Computed values

We ran PBEsol on randomly placed Re atoms on Mo sites in Mo (space group Im-3m) (25.0 per 100 lattice sites) and found that its typical nearest-neighbor distance d(Re–Re) is 2.70 Å, its typical distance d(Re–Mo) to the closest Mo atom is 2.68 Å and its typical nearest-neighbor distance d(Mo–Mo) is 2.68 Å.
When a Zn atom (bonded to 4 O; to 5 O without the defect; 2.72 Å from the defect) at interstitial H (charge -1; as a hydroxyl; nearest metals In at 2.5 Å, In at 2.6 Å, Zn at 2.6 Å, Zn at 2.7 Å and Zn at 2.7 Å) in amorphous oxide with a metal composition of In:Ga:Zn = 3:1:2 is calculated with LAK on r2SCAN geometries (remark: such values missed their lab check; a learned potential made the glass; metals trap two of the electrons, and in HSE06 such forms are almost never as stable as charge +1; includes a lasting rearrangement of the glass), the ⁶⁷Zn quadrupolar coupling constant C_Q is 17.9 MHz.
We ran r²SCAN on Mn substituting for Ni at the Σ5 (210)[001] symmetric tilt grain boundary in fluorite NiSi2 (substituting on the most compressed Ni site, one solute atom per 1.30 nm²) (remark: not checked against measurements) and found that its ΔE_seg from a substitutional site in bulk NiSi2 (negative = attractive) is 0.96 eV.
We ran HSE06 on interstitial Fe in beta-Ga2O3 (space group C2/m) (charge +3, 5 unpaired electrons) and found that its Fe–O interatomic distance (2 closest O neighbours) is 1.85 Å, its d(Fe–O) for the 3rd nearest O atom is 1.94 Å, its distance between Fe and its 4th closest O neighbour is 2.08 Å and its iron–oxygen separation for the 5th to 6th closest neighbouring oxygen atoms is 2.28 Å.
When Zn2SnO4 (P4122) with 6.25% of the Sn atoms replaced by Ge (7.7×10²⁰ cm⁻³) (periodic neutral impurities, r2SCAN lattice of the undoped host, spin-orbit coupling neglected) is calculated with LAK on r2SCAN geometries (remark: the same calculation in HSE06 missed its lab check), the calculated bandgap shift upon doping, measured between the host-like band edges is -0.018 eV.
We ran LAK on r2SCAN geometries on GaP:C (F-43m, N_C = 7.7×10²⁰ cm⁻³, 3.12% of P sites) (periodic neutral impurities, r2SCAN lattice of the undoped host, spin-orbit coupling neglected) (remark: the same calculation in HSE06 missed its lab check) and found that its calculated ΔE_g (undoped host, same hole density, jellium background) is 0.021 eV, its optical mass m_opt with the acceptors replaced by host atoms and jellium at the same hole count is 0.489 mₑ and its unscreened Drude plasma frequency of the pure host with equivalent jellium-compensated hole doping is 1.48 eV.
When an O vacancy with 2 N in place of 2 O beside it near the interface of amorphous SiO2 on amorphous InGaZnO4 (0.8 Å into the amorphous InGaZnO4 from interface 1) is calculated with HSE06 (remark: one site in one model; a lower structure may be missing; involves a charge at which two N have bonded as N2 or its anion; includes a wider rearrangement of the stack; an unsure charge correction; not checked against measurements), the passivation reaction energy, atom exchange with N2 and O2 molecules, negative for an exothermic reaction, with the Fermi level at mid-gap of amorphous InGaZnO4 is 4.49 eV.
We ran HSE06 on a calcium-for-aluminum substitution in AlN (charge 0, spin 1/2, about Cs symmetry, nucleus: Al with 4 N at 1.86 to 1.90 Å, 1.9 Å from the atom with the most spin, mean of 2 alike) (remark: the isotropic part lacks core polarization) and found that its isotropic component of the aluminum-27 hyperfine interaction is -27.7 MHz and its axial part b of the aluminum-27 hyperfine interaction (A∥ = A_iso + 2b) is 0.84 MHz.
When an initially clean TiO2-ended tetragonal SrTiO3(001) slab in which 5.0 O nm⁻² have each been replaced by 2 Cl (1.21 nm² surface cell) is calculated with r2SCAN+rVV10 (remark: a rebuilt layer, which a real surface needn't reach; from a provisional projection), the mean ICOHP(Cl–Ti) for added Cl with 2 Sr and 1 Ti neighbours is -2.88 eV, the mean Cl-Ti bond order ICOBI for added Cl bonded to 2 Sr and 1 Ti is 0.49, the mean ICOHP(Cl–Sr) for added Cl with 2 Sr and 1 Ti neighbours is -0.85 eV and the mean Cl-Sr bond order ICOBI for added Cl bonded to 2 Sr and 1 Ti is 0.11.
When hydrogen interstitial defect in a-In-Ga-O, In/Ga = 1/5 (180-atom supercell, sample 4) is calculated with r2SCAN + transition-state theory (remark: a learned potential made the glass; the activation energy is too high, to judge by measurements), the log10 D (cm²/s) at 100 °C, E_F at the CBM, with trapping in charge state -1 is -18.2, the log10 D (cm²/s) at 200 °C, E_F at the CBM, with trapping in charge state -1 is -14.6 and the log10 D (cm²/s) at 300 °C, E_F at the CBM, with trapping in charge state -1 is -12.3.
When an ordered monolayer of the thiol C11H25NS (R-SH → RS* + ½ H2, R = 11-aminoundecyl) on clean Co(0001) single-crystal surface (4.76 molecules per square nanometre, with 1 in the computational cell) is calculated with BEEF-vdW on rev-vdW-DF2 geometries (remark: this kind of calculation missed its lab check; such changes were mostly too negative), the work function difference (coated minus uncoated) is -1.65 eV.
When Cl on O's site next to Sc on Zr's site in monoclinic ZrO2 (space group P21/c) (charge +2, on the O site with 3 Zr at 2.05 to 2.16 Å) is calculated with r²SCAN (remark: such values missed their lab check, which had only other elements), the Zr 3d binding energy shift relative to defect-free bulk in the initial-state approximation (single atom 2.9 Å from the defect centre) is 0.47 eV, the Zr 3d binding energy shift relative to defect-free bulk in the initial-state approximation (single atom 3.1 Å from the defect centre) is 0.53 eV and the Zr 3d binding energy shift relative to defect-free bulk in the initial-state approximation (single atom 3.8 Å from the defect centre) is 0.55 eV.
When the complex formed by a hafnium-for-germanium substitution and a phosphorus-for-germanium substitution in alpha-quartz GeO2 (charge +1, C1 symmetry, local vibrational mode: the 4th highest of 9, mostly of atoms other than the defect's P) is calculated with r²SCAN (remark: its lab check passed, but had no case like this; may lie within the host's longitudinal optical band), the vibrational frequency in the harmonic approximation is 1040 1/cm and the harmonic vibrational frequency with ¹⁸O substituted for ¹⁶O at an O site 1.55 Å from the defect P atom is 1005 1/cm.
When an O atom (bonded to 1 Ga and 3 Zn; 3.05 Å from the defect) at an O vacancy (charge 0; the missing O was bonded to 1 In, 1 Ga and 2 Zn; nearest metals Zn at 1.6 Å, Zn at 1.7 Å, In at 2.2 Å, Ga at 2.4 Å and Zn at 2.8 Å) in amorphous In-Ga-Zn oxide (In:Ga:Zn = 1:3:6) is calculated with r²SCAN (remark: not checked against measurements; a learned potential made the glass; with the core hole its sign may differ), the initial-state contribution to the O 1s binding energy shift from the average over O atoms in the defect-free film is -0.23 eV and the initial-state contribution to the O 1s binding energy shift, referenced to the same atom with no defect present is -0.01 eV.
When an Cl atom replacing Si at the coincident-lattice interface between tetragonal MoSi2(110) and the (001) face of TiN (substitution at the most compressed Si site, coverage one solute per 1.06 nm², 6 and 12 surface cells matched, relative rotation 1.7°, TiN strained 2.7% and -3.8%) is calculated with r²SCAN (remark: not checked against measurements; an idealized interface, with no sites tried inside the TiN), the ΔE_seg from a substitutional site in bulk MoSi2 (negative = attractive) is -0.47 eV.
When the H_O substitution in amorphous HfO2 and amorphous SiO2 stacked between TiN(001) electrodes with 1.7 more O atoms per nm² (2.1 Å from the electrode surface plane at interface 2 (a-SiO2), coordinated by 1 Si + 1 Ti, 8.6×10¹³ cm⁻²) is calculated with r²SCAN (remark: one site in one model; only its sign was checked against measurements), the change in electron barrier height, ΔΦ_B,n (positive = higher EWF) is -0.15 eV.